Simulation summary

| Compound | Space group | System | Method | Remark | Formation energy from the elements [eV per atom] |
|---|---|---|---|---|---|
| orthorhombic AlAsGaInSb2 | C222 | - | MACE-MPA-0 (machine-learned potential) | - | 0.04 |
| monoclinic Hf2S2Se4Zr | Cm | ultrathin sheet, 1 layer | PBE+D3(BJ) | - | -1.35 |
| Cs3GaCl6 | Fm-3m | - | WC | - | -1.95 |
| monoclinic NiRuSi2 | P2_1 | - | GGA-PBE | doubtful: it includes the strain energy of another functional's geometry | -0.54 |